Simulation summary

- ErOCl (R-3m): r2SCAN+rVV10 shifted to the HSE06 gap (remark: 4f levels left out) absorption threshold for vertical transitions at α = 1 μm⁻¹ 6.57 eV, calculated offset of the absorption onset above the band gap 0.64 eV, absorption threshold for vertical transitions at α = 10 μm⁻¹ 7.04 eV, optical absorption coefficient for vertical transitions at a wavelength of 589 nm 0.00 per μm, maximum theoretical PV efficiency for a 0.5-micrometer-thick absorber (direct absorption only) 0.0 %
- TlNp(SO4)2 (C2/m): r2SCAN shifted to the HSE06 gap absorption threshold for vertical transitions at α = 1 μm⁻¹ 5.06 eV, calculated offset of the absorption onset above the band gap 1.20 eV, absorption threshold for vertical transitions at α = 10 μm⁻¹ 6.07 eV, optical absorption coefficient for vertical transitions at a wavelength of 589 nm 0.00 per μm, maximum theoretical PV efficiency for a 0.5-micrometer-thick absorber (direct absorption only) 0.0 %
- C<sub>6</sub>H<sub>21</sub>BN<sub>3</sub>P (Cc, monoclinic): r2SCAN+rVV10 shifted to the HSE06 gap absorption threshold for vertical transitions at α = 1 μm⁻¹ 6.50 eV, calculated offset of the absorption onset above the band gap 0.33 eV, absorption threshold for vertical transitions at α = 10 μm⁻¹ 7.01 eV, optical absorption coefficient for vertical transitions at a wavelength of 589 nm 0.00 per μm, maximum theoretical PV efficiency for a 0.5-micrometer-thick absorber (direct absorption only) 0.0 %
- β-NH<sub>4</sub>LiSO<sub>4</sub> (Pna2<sub>1</sub>, orthorhombic): r2SCAN shifted to the HSE06 gap absorption threshold for vertical transitions at α = 1 μm⁻¹ 8.55 eV, calculated offset of the absorption onset above the band gap 1.38 eV, absorption threshold for vertical transitions at α = 10 μm⁻¹ 9.31 eV, optical absorption coefficient for vertical transitions at a wavelength of 589 nm 0.00 per μm, maximum theoretical PV efficiency for a 0.5-micrometer-thick absorber (direct absorption only) 0.0 %